crystal	space group	system	functional	remark	result
alpha-quartz SiO2	P3221	Al-Li pair (Al_Si–Li_i), energetically preferred configuration in each charge state	HSE06 hybrid DFT	the supercell may bias an open shell's anisotropy; not checked against measurements	CTL (+1/0) referenced to the valence band edge, cell volume changed hydrostatically by -1.5% 0.285 eV; CTL (+1/0) referenced to the valence band edge, cell volume changed hydrostatically by +1.5% 0.264 eV; ε(+1/0) − E_VBM at -2% biaxial (001) strain 0.300 eV; ε(+1/0) − E_VBM at +2% biaxial (001) strain 0.246 eV; ε(+1/0) − E_VBM for the lowest-energy orientation under [100] uniaxial stress at -1% strain 0.281 eV; ε(+1/0) − E_VBM for the lowest-energy orientation under [100] uniaxial stress at +1% strain 0.263 eV
a-HfO2 (6.7 OH/nm²)	-	N atom (in C12H29N3Ta; bonded to 2 C and Ta; one of 2 alike) of the adsorbed product of the step O-H* + Ta(NtBu)(NEt2)3 → O-Ta(NtBu)(NEt2)2* + HNEt2, 0.84 nm⁻² coverage	PBEsol ΔSCF on r2SCAN+rVV10 geometries	not checked against measurements; one small patch, and a learned potential made the glass; the product may have lower forms	core-level N 1s binding-energy shift relative to N bonded to 2 C and Ta in gaseous Ta(NtBu)(NEt2)3 -1.06 eV
In-Ga-O in the amorphous phase (In:Ga at. ratio 1:1)	-	O atom (bonded to 2 In and 1 Ga; 2.98 Å from the defect) at an O vacancy (charge +2; the missing O was bonded to 1 In and 2 Ga; nearest metals Ga at 2.1 Å, In at 2.3 Å, Ga at 2.4 Å, Ga at 3.0 Å and In at 3.5 Å)	r2SCAN meta-GGA	not checked against measurements; a learned potential made the glass; without the cell's charged background, about 0.2 eV higher per unit of positive charge; with the core hole its sign may differ	O 1s binding energy shift in the initial-state approximation, relative to the O mean in the pristine film 0.15 eV; ΔEB(O 1s, initial state) with respect to the same site in the defect-free cell 0.21 eV